* cubic Au [No. 225], Cr solute–vacancy exchange jump into a neighboring Au site, jump vector (0, 0.5, 0.5) in fractional coordinates, jump length 2.92 Å: RPBE + a wind-force scattering model (remark: the same calculation in r2SCAN missed its lab check) electron-wind parameter K = ρZ_wind for I ∥ jump vector, counted negative when the wind drives the atom along the electron flow -77 μΩ cm
* cubic Ir [No. 225], Fe solute–vacancy exchange jump into a neighboring Ir site, jump vector (0, 0.5, 0.5) in fractional coordinates, jump length 2.72 Å: r²SCAN + a wind-force scattering model (remark: this method missed its lab check; its sign is often wrong in transition metals) electron-wind parameter K = ρZ_wind for I ∥ jump vector, counted negative when the wind drives the atom along the electron flow 67 μΩ cm
* hexagonal Ru [No. 194], Mg solute–vacancy exchange jump into a neighboring Ru site, jump vector (1, 1, 0) in fractional coordinates, jump length 2.7 Å: LAK + a wind-force scattering model (remark: the same calculation in r2SCAN missed its lab check; its sign is often wrong in transition metals) electron-wind parameter K = ρZ_wind for I ∥ jump vector, counted negative when the wind drives the atom along the electron flow 36 μΩ cm
* W [Im-3m], jump of one solute Ge atom into a neighboring W vacancy, 2.74 Å jump with fractional vector 0.5, 0.5, 0.5: RPBE + a wind-force scattering model (remark: the same calculation in r2SCAN missed its lab check; its sign is often wrong in transition metals) electron-wind parameter K = ρZ_wind for I ∥ jump vector, counted negative when the wind drives the atom along the electron flow 43 μΩ cm
* cubic Mo [No. 229], Ag solute–vacancy exchange jump into a neighboring Mo site, jump vector (0.5, 0.5, 0.5) in fractional coordinates, jump length 2.73 Å: r²SCAN + a wind-force scattering model (remark: this method missed its lab check; its sign is often wrong in transition metals) electron-wind parameter K = ρZ_wind for I ∥ jump vector, counted negative when the wind drives the atom along the electron flow -56 μΩ cm